Computed values

According to DFT (r2SCAN), the (010) surface of Dy2Pd2Ge3 in Cmcm (remark: on (010), next to Dy and Ge) has a dissociative adsorption barrier of gas-phase H2 (r2SCAN) of 0.376 eV, a DFT-r2SCAN reaction barrier for H2 dissociation from the adsorbed molecular precursor of 0.63 eV, a H2 dissociation TS energy (r2SCAN) of 0.38 eV and a H2 dissociated-state energy with the fragments next to each other (r2SCAN meta-GGA) of -0.26 eV.

At the DFT (r2SCAN) level, the (111) surface plane of orthorhombic In5Y3 in Cmcm (remark: on (111), with the saddle 0.08 eV below the gas) shows a dissociative adsorption barrier of gas-phase H2 (r2SCAN) of 0 eV.

According to DFT (r2SCAN), the (100) surface of Ag2HgSnTe2Se2 in C2 (remark: on (100), next to Ag and Se) has a dissociative adsorption barrier of gas-phase H2 (r2SCAN) of 1.635 eV and a H2 dissociation TS energy (r2SCAN) of 1.64 eV.

According to DFT (r2SCAN), the (103) surface plane of orthorhombic Sc3Se2Si in Immm (remark: on (103), next to Sc and Si) has a dissociative adsorption barrier of gas-phase H2 (r2SCAN) of 0.351 eV, a DFT-r2SCAN reaction barrier for H2 dissociation from the adsorbed molecular precursor of 0.59 eV, a H2 dissociation TS energy (r2SCAN) of 0.35 eV and a H2 dissociated-state energy with the fragments next to each other (r2SCAN meta-GGA) of 0.35 eV.

At the the study of a molecule's splitting in DFT (r2SCAN, on a path from the gas that only a learned potential relaxed) level, the (100) surface plane of orthorhombic C2GdNi in Amm2 (remark: on (100)) shows a dissociative adsorption barrier of gas-phase H2 (r2SCAN) of 0 eV.

At the DFT (r2SCAN) level, the (0001) surface of Co4Al5Si in P3m1 (remark: on the first side of (0001), nearest to Al) shows a dissociative adsorption barrier of gas-phase H2 (r2SCAN) of 0.39 eV and a H2 dissociation TS energy (r2SCAN) of 0.39 eV.

According to the study of a molecule's splitting in DFT (r2SCAN, on a path from the gas that only a learned potential relaxed), the (101) surface of ZrRhGe in Pnma (remark: on (101)) has a dissociative adsorption barrier of gas-phase H2 (r2SCAN) of 0 eV.

According to DFT (r2SCAN), the (0001) surface plane of hexagonal HfMoNi6 in P-6m2 (remark: on the MoNi3 side of (0001), with the saddle 0.32 eV below the gas) has a dissociative adsorption barrier of gas-phase H2 (r2SCAN) of 0 eV.

According to DFT (r2SCAN), the (11-21) surface plane of hexagonal GeOsZr in P-62m (remark: on the OsGe side of (11−21), with the saddle 0.10 eV below the gas) has a dissociative adsorption barrier of gas-phase H2 (r2SCAN) of 0 eV.

At the DFT (r2SCAN) level, the (010) surface plane of orthorhombic N3ScZr2 in Immm (remark: on (010), next to N and Zr) shows a dissociative adsorption barrier of gas-phase H2 (r2SCAN) of 0.536 eV, a DFT-r2SCAN reaction barrier for H2 dissociation from the adsorbed molecular precursor of 0.64 eV, a H2 dissociation TS energy (r2SCAN) of 0.54 eV and a H2 dissociated-state energy with the fragments next to each other (r2SCAN meta-GGA) of 0.33 eV.

At the DFT (r2SCAN) level, the (11-23) surface of V3N2 in R-3c (remark: on (11−23), with the saddle 0.50 eV below the gas) shows a dissociative adsorption barrier of gas-phase H2 (r2SCAN) of 0 eV.

According to DFT (r2SCAN), the (0001) surface of InZr3N2 in P63/mmc (remark: on the Zr side of (0001), nearest to Zr) has a dissociative adsorption barrier of gas-phase H2 (r2SCAN) of 0.094 eV.

According to DFT (r2SCAN), the (11-21) surface plane of hexagonal Cu4Si2Zr3 in P-62m (remark: on the Cu side of (11−21), with the saddle 0.41 eV below the gas) has a dissociative adsorption barrier of gas-phase H2 (r2SCAN) of 0 eV.

According to DFT (r2SCAN), the (100) surface plane of cubic N3Sc3Zr in I-43m (remark: on (100), with the saddle 0.05 eV below the gas) has a dissociative adsorption barrier of gas-phase H2 (r2SCAN) of 0 eV.

At the DFT (r2SCAN) level, the (10-10) surface of MnN in P63/mmc (remark: on (10−10), next to Mn and N) shows a dissociative adsorption barrier of gas-phase H2 (r2SCAN) of 0.656 eV, a H2 dissociated-state energy with the fragments next to each other (r2SCAN meta-GGA) of 0.02 eV and a H2 dissociation TS energy (r2SCAN) of 0.66 eV.

At the DFT (r2SCAN) level, the (0001) surface of Sc5N4 in R-3m (remark: on (0001), nearest to Sc) shows a dissociative adsorption barrier of gas-phase H2 (r2SCAN) of 0.159 eV and a H2 dissociation TS energy (r2SCAN) of 0.16 eV.